Computed values

amorphous In-Ga oxide (In:Ga = 2:1), In atom (bonded to 6 O at 2.11 to 2.39 Å), defect-free, quenched sample 8 by r2SCAN (remark: such values missed their lab check, which had only other elements; a learned potential made the glass) → quadrupole coupling constant C_Q of ¹¹⁵In -214 MHz, EFG asymmetry parameter η 0.23
Ge-H cleavage, GeH₂(SiH₃)-H cluster for SiGe, OH⁻ with N(CH₃)₄⁺, aqueous, microsolvated by 3 additional H2O, c(preassociated etchant) = 1 mol/L, direct path without an adduct by LC-ωPBE-D3(BJ)/SMD//B3LYP-D4 (remark: this method missed its lab check; rough, as its top isn't a saddle; ωB97M-V's barriers for Ge and SiGe are far above those from measured etch rates) → ΔG‡(25 °C, largest rise from reactants or any earlier minimum) 119.3 kJ/mol, log10 k (Eyring, per bond, k in s⁻¹, 25 °C, 1 M preassociated etchant) -8.1
GaSb (F-43m) with Ge on 6.25% of the Sb sites (1.1×10²¹ cm⁻³), periodic array of neutral dopants, at the undoped r2SCAN+rVV10 lattice, no spin-orbit coupling by TASK on r2SCAN geometries (remark: not checked against measurements) → Fermi-surface band velocity as a fraction of the undoped band's, corrected for folding by the dopant superlattice 1, spectral weight retained by the unfolded band at EF 97 %, projection of the band onto Ge atoms at the Fermi surface 4.9 %, fraction of the band on the replaced host atom prior to doping, at the Fermi surface 4.8 %
a shorted capacitor of polar (Pca21) Hf0.5Zr0.5O2 (001) between Ta-ended TaN(111) electrodes, 10 cation planes thick, ordered alloy, rock-salt TaN strained to fit the film, abrupt single-domain model, polarization counted from cubic fluorite by r2SCAN+rVV10 (remark: not checked against measurements; an electrode reconstructed) → mid-film out-of-plane polarization as a fraction of the bulk value 110 %
diffusion of the pair of substitutional W and a vacancy on Si sites along the Σ5 (310)[001] symmetric tilt grain boundary in fluorite NiSi2 by PBEsol (remark: not checked against measurements; the defect's lowest form includes an antisite, and might come apart) → segregation energy relative to the same defect in bulk NiSi₂ (negative = favourable) -0.73 eV
melt-quenched amorphous InGaZnO₄ (quench rate 270 K/ps), Zn atom (with a share of the trapped electrons; neighbours O at 1.90, 1.96 and 2.00 Å; nearest metal Ga at 2.53 Å; 1.83 Å from the defect) at an O vacancy with one H 2.1 Å away (charge -1; as H on metal; the missing O was bonded to 1 Ga and 3 Zn; the metals nearest to the vacant site are Ga at 1.7 Å, Zn at 1.8 Å, Zn at 2.0 Å, Zn at 2.6 Å and Zn at 2.7 Å) by r2SCAN (remark: not checked against measurements; a learned potential made the glass; it may ionize in a larger cell; metals trap two of the electrons, and in HSE06 such forms are almost never as stable as charge +1; includes a lasting rearrangement of the glass; without the cell's charged background, about 0.2 eV higher per unit of positive charge; with the core hole its sign may differ) → Zn 1s binding energy shift in the initial-state approximation, relative to the Zn mean in the pristine film 0.12 eV, initial-state Zn 1s core-level binding energy shift relative to the same atom in the defect-free structure 0.84 eV
gaseous AlMe(NH3), name: ammine(methyl)aluminium by binary-encounter-Bethe (BEB) theory on G0W0 levels//ωB97X-D3(BJ) (remark: not checked against measurements) → total electron ionization cross section at 8 eV 0.793 Å², total electron ionization cross section at 10 eV 1.85 Å², total electron ionization cross section at 12 eV 2.85 Å², total electron ionization cross section at 15 eV 4.39 Å², total electron ionization cross section at 20 eV 6.73 Å², total electron ionization cross section at 30 eV 9.61 Å²
InPd₂ [Pnma, no. 62] by PBEsol + Boltzmann transport (remark: the same calculation in r2SCAN missed its lab check) → phonon-limited electrical resistivity along a at 373 K 32.2 μΩ-cm, b-axis phonon-limited resistivity at 373 K 13.2 μΩ-cm, ρph along the c axis at 373 K 9.14 μΩ-cm, direction-averaged phonon-limited resistivity at 373 K 13.9 μΩ-cm